Calculated properties

## gaseous Si(SH)2, name: bis(sulfanyl)silicon
binary-encounter-Bethe (BEB) theory on Hartree-Fock orbitals with an ωB97M-V threshold results
remark: this method missed its lab check
maximum total ionisation cross section by electron impact: 11.4 Å²

## gaseous GeF2Br2, name: dibromodifluorogermane
binary-encounter-Bethe (BEB) theory on Hartree-Fock orbitals with an ωB97M-V threshold results
remark: this method missed its lab check
maximum total ionisation cross section by electron impact: 11.0 Å²

## gaseous BMe2(NMe3), name: dimethyl(trimethylamine)boron
binary-encounter-Bethe (BEB) theory on G0W0 levels//ωB97X-D3(BJ) results
remark: this method missed its lab check
maximum total ionisation cross section by electron impact: 21.4 Å²

## gaseous Zn(nBu), name: butylzinc
binary-encounter-Bethe (BEB) theory on Hartree-Fock orbitals with an ωB97M-V threshold results
remark: this method missed its lab check
maximum total ionisation cross section by electron impact: 14.1 Å²

## gaseous GeH3(OMe), name: methoxygermane
binary-encounter-Bethe (BEB) theory on G0W0 levels//ωB97X-D3(BJ) results
remark: this method missed its lab check
maximum total ionisation cross section by electron impact: 9.31 Å²

## gaseous V(O)Me, name: methyloxovanadium
binary-encounter-Bethe (BEB) theory on G0W0 levels//ωB97X-D3(BJ) results
remark: not checked against measurements
maximum total ionisation cross section by electron impact: 9.52 Å²
electron kinetic energy at the ionisation cross-section peak (E_peak): 79 eV

## gaseous BH3(OH2), name: aquatrihydridoboron
binary-encounter-Bethe (BEB) theory on G0W0 levels//ωB97X-D3(BJ) results
remark: this method missed its lab check
maximum total ionisation cross section by electron impact: 5.89 Å²

## gaseous GeH3(tBu), name: (tert-butyl)germane
binary-encounter-Bethe (BEB) theory on Hartree-Fock orbitals with an ωB97M-V threshold results
remark: this method missed its lab check
maximum total ionisation cross section by electron impact: 15.1 Å²

## gaseous CHI, name: iodomethylene
binary-encounter-Bethe (BEB) theory on G0W0 levels//ωB97X-D3(BJ) results
remark: this method missed its lab check; a ground state's spin is unsure
maximum total ionisation cross section by electron impact: 7.89 Å²

## gaseous SeMe(OSiMe3), name: methyl(trimethylsiloxo)selenium
binary-encounter-Bethe (BEB) theory on Hartree-Fock orbitals with an ωB97M-V threshold results
remark: this method missed its lab check
maximum total ionisation cross section by electron impact: 19.8 Å²

## gaseous Zn(NH2), name: amidozinc
binary-encounter-Bethe (BEB) theory on Hartree-Fock orbitals with an ωB97M-V threshold results
remark: this method missed its lab check
maximum total ionisation cross section by electron impact: 5.83 Å²

## gaseous Ta(tBu)F4, name: (tert-butyl)tetrafluorotantalum
binary-encounter-Bethe (BEB) theory on G0W0 levels//ωB97X-D3(BJ) results
remark: not checked against measurements
maximum total ionisation cross section by electron impact: 19.5 Å²
electron kinetic energy at the ionisation cross-section peak (E_peak): 91 eV

## gaseous CoCp(vtms), name: (cyclopentadienyl)(vinyltrimethylsilane)cobalt
binary-encounter-Bethe (BEB) theory on G0W0 levels//ωB97X-D3(BJ) results
remark: not checked against measurements
maximum total ionisation cross section by electron impact: 34.4 Å²
electron kinetic energy at the ionisation cross-section peak (E_peak): 76 eV

## gaseous NiI(NH2), name: amidoiodonickel
binary-encounter-Bethe (BEB) theory on G0W0 levels//ωB97X-D3(BJ) results
remark: not checked against measurements
maximum total ionisation cross section by electron impact: 11.6 Å²
electron kinetic energy at the ionisation cross-section peak (E_peak): 70 eV

## gaseous SeH(SiH3), name: hydrido(silyl)selenium
binary-encounter-Bethe (BEB) theory on Hartree-Fock orbitals with an ωB97M-V threshold results
remark: this method missed its lab check
maximum total ionisation cross section by electron impact: 9.02 Å²

## gaseous SbMe2Ph, name: dimethyl(phenyl)antimony
binary-encounter-Bethe (BEB) theory on Hartree-Fock orbitals with an ωB97M-V threshold results
remark: this method missed its lab check
maximum total ionisation cross section by electron impact: 23.2 Å²

## gaseous Pt(OH)(acac), name: (acetylacetonato)(hydroxo)platinum
binary-encounter-Bethe (BEB) theory on G0W0 levels//ωB97X-D3(BJ) results
remark: not checked against measurements
maximum total ionisation cross section by electron impact: 25.3 Å²
electron kinetic energy at the ionisation cross-section peak (E_peak): 80 eV